| Compound | Symmetry | Theory | Remark | Result |
|---|---|---|---|---|
| HfSSe | P-3m1, No. 164 | PBE+D3(BJ) | doubtful: differences from other cells or methods may come from unequal k-meshes, smearings or other settings | B0 37 GPa |
| YDy | P-6m2, No. 187 | PET-OMat-S (machine-learned potential) | - | volume 32 Å³/atom |